Calculated properties

Task: estimate the B2GP-PLYP-D3(BJ)//ωB97X-D3(BJ) result for the gas-phase dissociative ionization e⁻ + GaMe(OH) → Ga(OH)⁺ + CH3 + 2 e⁻ (remark: not checked against measurements).
Answer: thermochemical onset at 0 K 10.44 eV

Q: What does ωB97M-V//ωB97X-D3(BJ) give for the gas-phase dissociative ionization e⁻ + Ta(NEt)Br3 → TaBr3 + NEt⁺ (rearranged) + 2 e⁻ (remark: not checked against measurements; a ground state's spin is unsure)?
A: The thermochemical onset at 0 K is 13.02 eV.

Task: estimate the B2GP-PLYP-D3(BJ)//ωB97X-D3(BJ) result for the gas-phase dissociative ionization e⁻ + ZnEt(OSiMe3) → Zn(OSiMe3)⁺ (rearranged) + C2H5 + 2 e⁻ (remark: not checked against measurements).
Answer: thermochemical onset at 0 K 8.99 eV

Task: estimate the CCSD(T)//ωB97X-D3(BJ) result for the gas-phase dissociative ionization e⁻ + BMe2(AsH3) → BMe2 + AsH3⁺ + 2 e⁻ (remark: not checked against measurements; the neutral has a lower form).
Answer: thermochemical onset at 0 K 10.16 eV

Task: estimate the B2GP-PLYP-D3(BJ)//ωB97X-D3(BJ) result for the gas-phase dissociative ionization e⁻ + MoMeF5 → MoMeF4⁺ + F + 2 e⁻ (remark: not checked against measurements; a ground state's spin is unsure).
Answer: thermochemical onset at 0 K 12.45 eV

Task: estimate the B2GP-PLYP-D3(BJ)//ωB97X-D3(BJ) result for the gas-phase dissociative ionization e⁻ + ZnCl(dmp) → ZnCl + dmp⁺ (rearranged) + 2 e⁻ (dmp: 3-dimethylaminopropyl) (remark: not checked against measurements).
Answer: thermochemical onset at 0 K 8.49 eV

Q: What does CCSD(T)//ωB97X-D3(BJ) give for the gas-phase dissociative ionization e⁻ + AsCl2(OEt) → AsCl2⁺ + OEt + 2 e⁻ (remark: not checked against measurements; a structure keeps a stray imaginary mode)?
A: The thermochemical onset at 0 K is 11.90 eV.

Task: estimate the ωB97M-V//ωB97X-D3(BJ) result for the CFI<sub>2</sub> + Br⁻ channel of DEA to gaseous CFBrI<sub>2</sub> (remark: not checked against measurements).
Answer: thermochemical onset at 0 K -0.80 eV